Computed values

Crystal & Case & Method & Remark & Result \\
\hline
low-density amorphous structure of InGaZnO4 at 5.53 grams per cubic centimetre & O atom (neighbours Ga at 1.83 Å (which has 4 O), Zn at 1.88 Å (4 O), Zn at 1.90 Å (5 O)), defect-free, quenched sample 4, 1 eV broadening, energy scale calibrated to ZnO's measured peak & LAK with a full core hole on r²SCAN geometries & such values missed their lab check; a learned potential made the glass & O K-edge absorption onset at a cross section of 0.25 Mb 532.12 eV; intensity-weighted mean energy of the O K-edge absorption (528–548 eV) 538.87 eV; energy position of peak 1 of 2 in the O K-edge X-ray absorption near-edge structure 536.1 eV; E_peak (O K-edge XAS, 2nd of 2 peaks) 543.5 eV \\
amorphous oxide with a metal composition of In:Ga:Zn = 2:3:1 & O atom (of a hydroxyl; neighbours Ga at 1.87 Å (which has 4 O), Ga at 2.26 Å (5 O), In at 2.32 Å (6 O); H at 0.993 Å; 0.99 Å from the defect) at interstitial H (charge +1; as a hydroxyl; nearest metals Zn at 2.3 Å, Zn at 2.4 Å, Ga at 2.4 Å, Ga at 2.5 Å and In at 3.0 Å), 1 eV broadening, energy scale calibrated to ZnO's measured peak & r²SCAN with half a core hole & such values missed their lab check; a learned potential made the glass & O K-edge absorption onset at a cross section of 0.25 Mb 533.83 eV; intensity-weighted mean energy of the O K-edge absorption (528–548 eV) 540.47 eV; energy position of peak 1 of 2 in the O K-edge X-ray absorption near-edge structure 536.4 eV; E_peak (O K-edge XAS, 2nd of 2 peaks) 541.0 eV \\
amorphous oxide with a metal composition of In:Ga:Zn = 1:4:1 & O atom (neighbours Ga at 1.83 Å (which has 4 O), Ga at 1.87 Å (5 O), Ga at 2.01 Å (6 O)), defect-free, quenched sample 2, 1 eV broadening, energy scale calibrated to ZnO's measured peak & r²SCAN with half a core hole & such values missed their lab check; a learned potential made the glass & O K-edge absorption onset at a cross section of 0.25 Mb 533.21 eV; intensity-weighted mean energy of the O K-edge absorption (528–548 eV) 539.53 eV; energy position of peak 1 of 2 in the O K-edge X-ray absorption near-edge structure 535.8 eV; E_peak (O K-edge XAS, 2nd of 2 peaks) 540.3 eV \\
amorphous oxide with a metal composition of In:Ga:Zn = 2:1:3 & O atom (neighbours Ga at 1.82 Å (which has 4 O), Zn at 1.96 Å (4 O), In at 2.12 Å (6 O)), defect-free, quenched sample 7, 1 eV broadening, energy scale calibrated to ZnO's measured peak & LAK with a full core hole on r²SCAN geometries & such values missed their lab check; a learned potential made the glass & O K-edge absorption onset at a cross section of 0.25 Mb 531.81 eV; intensity-weighted mean energy of the O K-edge absorption (528–548 eV) 538.67 eV; energy position of peak 1 of 4 in the O K-edge X-ray absorption near-edge structure 533.7 eV; E_peak (O K-edge XAS, 2nd of 4 peaks) 537.5 eV; position of the 3rd of 4 oxygen K-edge X-ray absorption peaks 540.9 eV; photon energy of the 4th of 4 absorption maxima at the oxygen K edge 546.3 eV \\
amorphous indium zinc oxide with an atomic In:Zn ratio of 2:1 & O atom (neighbours In at 2.16 Å (which has 6 O), In at 2.19 Å (6 O), In at 2.20 Å (6 O), In at 2.39 Å (5 O)), defect-free, quenched sample 5, 1 eV broadening, energy scale calibrated to ZnO's measured peak & r²SCAN with a full core hole & such values missed their lab check; a learned potential made the glass & O K-edge absorption onset at a cross section of 0.25 Mb 531.06 eV; intensity-weighted mean energy of the O K-edge absorption (528–548 eV) 538.16 eV; energy position of peak 1 of 3 in the O K-edge X-ray absorption near-edge structure 532.7 eV; E_peak (O K-edge XAS, 2nd of 3 peaks) 537.3 eV; position of the 3rd of 3 oxygen K-edge X-ray absorption peaks 541.9 eV \\
amorphous indium zinc oxide with an atomic In:Zn ratio of 1:2 & O atom (neighbours In at 2.11 Å (which has 5 O), In at 2.14 Å (6 O), In at 2.14 Å (6 O), In at 2.27 Å (5 O)), defect-free, quenched sample 2, 1 eV broadening, energy scale calibrated to ZnO's measured peak & r²SCAN with half a core hole & such values missed their lab check; a learned potential made the glass & O K-edge absorption onset at a cross section of 0.25 Mb 531.69 eV; intensity-weighted mean energy of the O K-edge absorption (528–548 eV) 538.71 eV; energy position of peak 1 of 3 in the O K-edge X-ray absorption near-edge structure 533.8 eV; E_peak (O K-edge XAS, 2nd of 3 peaks) 541.1 eV; position of the 3rd of 3 oxygen K-edge X-ray absorption peaks 547.0 eV \\
amorphous oxide with a metal composition of In:Ga:Zn = 1:1:4 & O atom (of those within 4 Å) whose 1s level changes most at an O vacancy (charge 0) & r²SCAN with half a core hole & such values missed their lab check; a learned potential made the glass; some sites may ionize in a larger cell; some sites include a lasting rearrangement of the glass & O K-edge XAS onset energy averaged over the 3 sites coordinated by 1 In, 1 Ga and 2 Zn (at a cross section of 0.25 Mb, broadened by 1 eV, aligned to the experimental ZnO peak) 531.57 eV; arithmetic mean of the oxygen K-edge onsets of the 5 sites whose bonding environment is 4 Zn (defined at 0.25 Mb, 1 eV spectral broadening, energy axis calibrated with the measured ZnO peak) 531.64 eV; centre of gravity of the oxygen K-edge absorption spectrum over 528–548 eV, with 1 eV broadening and calibration to the measured peak of ZnO, averaged across 25 sites 538.73 eV; centre of gravity of the oxygen K-edge X-ray absorption from 528 to 548 eV, with 1 eV broadening and the energy scale set by the measured ZnO peak, smallest of 25 site values 538.01 eV; O K-edge XANES centroid energy (max. of 25 sites, range 528–548 eV, broadening 1 eV, calibrated to the expt. ZnO peak) 539.09 eV; O K-edge centroid scatter (1σ, 25 sites) 0.26 eV \\
amorphous oxide with a metal composition of In:Ga:Zn = 3:1:1 & O atom (neighbours Ga at 1.87 Å (which has 4 O), In at 2.18 Å (5 O), In at 2.26 Å (3 O), In at 2.34 Å (6 O); 2.45 Å from the defect) at an O vacancy (charge 0; the missing O was bonded to 2 In and 1 Ga; nearest metals In at 1.4 Å, Ga at 1.8 Å, In at 2.9 Å, In at 3.3 Å and Zn at 3.5 Å), 1 eV broadening, energy scale calibrated to ZnO's measured peak & r²SCAN with half a core hole & such values missed their lab check; a learned potential made the glass; includes a lasting rearrangement of the glass & O K-edge absorption onset at a cross section of 0.25 Mb 531.35 eV; intensity-weighted mean energy of the O K-edge absorption (528–548 eV) 538.74 eV; energy position of peak 1 of 5 in the O K-edge X-ray absorption near-edge structure 534.2 eV; E_peak (O K-edge XAS, 2nd of 5 peaks) 536.6 eV; position of the 3rd of 5 oxygen K-edge X-ray absorption peaks 539.0 eV; photon energy of the 4th of 5 absorption maxima at the oxygen K edge 542.3 eV \\
amorphous indium zinc oxide with an atomic In:Zn ratio of 1:5 & O atom (of a hydroxyl; neighbours Zn at 1.99 Å (which has 4 O), Zn at 2.15 Å (4 O), Zn at 2.18 Å (5 O); H at 0.997 Å; 1.0 Å from the defect) at interstitial H (charge +1; as a hydroxyl; nearest metals Zn at 2.2 Å, Zn at 2.4 Å, Zn at 2.6 Å, Zn at 2.7 Å and In at 2.8 Å), 1 eV broadening, energy scale calibrated to ZnO's measured peak & LAK with a full core hole on r²SCAN geometries & such values missed their lab check; a learned potential made the glass & O K-edge absorption onset at a cross section of 0.25 Mb 533.66 eV; intensity-weighted mean energy of the O K-edge absorption (528–548 eV) 539.29 eV; energy position of peak 1 of 2 in the O K-edge X-ray absorption near-edge structure 537.0 eV; E_peak (O K-edge XAS, 2nd of 2 peaks) 539.6 eV \\
amorphous In-Ga-Zn oxide (In:Ga:Zn = 2:1:1) & O atom (of a hydroxyl; neighbours In at 2.20 Å (which has 5 O), Zn at 2.27 Å (4 O), In at 2.49 Å (6 O); H at 0.977 Å; 0.98 Å from the defect) at interstitial H (charge +1; as a hydroxyl; nearest metals Zn at 2.6 Å, In at 2.6 Å, In at 2.6 Å, Zn at 3.0 Å and Ga at 3.0 Å), 1 eV broadening, energy scale calibrated to ZnO's measured peak & LAK with a full core hole on r²SCAN geometries & such values missed their lab check; a learned potential made the glass & O K-edge absorption onset at a cross section of 0.25 Mb 532.75 eV; intensity-weighted mean energy of the O K-edge absorption (528–548 eV) 538.74 eV; energy position of peak 1 of 2 in the O K-edge X-ray absorption near-edge structure 535.5 eV; E_peak (O K-edge XAS, 2nd of 2 peaks) 537.9 eV \\